Calculated properties

Crystal; Symmetry; Functional; Result
Zr3NiPd3As4; Pm; r²SCAN; "unscreened plasma frequency 1.11 eV; rms Fermi velocity ⟨v_F²⟩^(1/2) 2.88 ×10⁵ m/s; ρ0λ product 120 ×10⁻¹⁶ Ω m²; minimum plasma frequency 0.97 eV; highest plasma frequency ωp in any direction 1.20 eV; ρλ product along the best axis 103 ×10⁻¹⁶ Ω m²"
Eu3Al2P4; C2/c; r²SCAN; net magnetic moment μ 2.3 μ_B/atom
C3Se2Cl4; #11; r2SCAN+rVV10; VB1–VB2 splitting 0.00 eV
Ca2Cu2Si3; Cmcm; r²SCAN; "Si–Si nearest-neighbor distance 2.33 Å; dNN(Cu–Si) 2.43 Å; dNN(Ca–Si) 2.95 Å"
Al2Au2AgSc; #164; r²SCAN; volume 17 Å³ per atom
Ir2Ni3; #166; r²SCAN; density of states at the Fermi level 1.04 per eV per atom
Ga2RhSr2; #12; r²SCAN; "principal EFG component Vzz at the Rh site -4.44 ×10²¹ V/m²; ηQ(Rh) 0.25"
PtBa8Si2O14; #12; r2SCAN shifted to the HSE06 gap; "long-wavelength limit of the optical refractive index n∞ 1.92; high-frequency dielectric constant 3.67; real part of the complex refractive index at 589 nm 1.95; birefringence Δn at long wavelengths 0.065; birefringence (λ = 589 nm) 0.072; νd 35"
Au6NbHf; #12; r²SCAN; "N_5d(EF) of Hf in states/(eV·Hf atom) 1.07; N_4d(EF) of Nb in states/(eV·Nb atom) 1.69; N_5d(EF) of Au in states/(eV·Au atom) 0.11"
LaRb2F6; #189; r²SCAN; density of states at the Fermi level 1.03 per eV per atom
hexagonal Na3P; #194; r²SCAN; "principal EFG component Vzz at the P site 0.91 ×10²¹ V/m²; ηQ(P) 0.00"
LiTl2TbCl6; P21/c; r2SCAN+rVV10; electron effective mass 0.69 m_0